Calculated properties

orthorhombic MgPt₃ [Cmmm] by EAM (force field) (remark: doubtful: it relaxed to a cell whose proportions differ from the given one's by over 8%) → bulk elastic modulus 198 GPa
orthorhombic TiWMo₄Cr₂C₈ [Fmm2] by MACE-MPA-0 (machine-learned potential) → bulk elastic modulus 337 GPa
monoclinic Ag₂SiTe₃ [Cc] by PBEsol → bulk elastic modulus 47 GPa
InPd2SnBi [C2/m] by r²SCAN → bulk elastic modulus 86 GPa
hexagonal Sc₄InBiN₂ [P-6m2] by PET-MAD-S 1.6 (machine-learned potential) → bulk elastic modulus 98 GPa
hexagonal Nb₂W₅C₇ [P-6m2] by PBEsol → bulk elastic modulus 368 GPa
rhombohedral Hf₃TaSb₄ [R3] by r²SCAN → bulk elastic modulus 126 GPa
cubic Ca₃AlO [Pm-3m] by r²SCAN → bulk elastic modulus 55 GPa
hexagonal BaAlGa₃O₇ [P6₃] by HSE06 → bulk elastic modulus 152 GPa
trigonal RbKGeF₆ [P3m1] by PBEsol → bulk elastic modulus 26 GPa
Fe5Co2Rh [I4/mmm] by PBEsol → bulk elastic modulus 214 GPa
LaZn2GaGe [Imm2] by PBEsol → bulk elastic modulus 81 GPa
orthorhombic PdPt₃Ge₂ [Pmc2₁] by PBEsol → bulk elastic modulus 197 GPa
Mg2V2O7 [C2/m] by PBEsol → bulk elastic modulus 111 GPa
monoclinic MnFe₅Ni₆ [C2/m] by MEAM (force field) → bulk elastic modulus 177 GPa
tetragonal LiSrBi [P4/nmm] by AM05 → bulk elastic modulus 30 GPa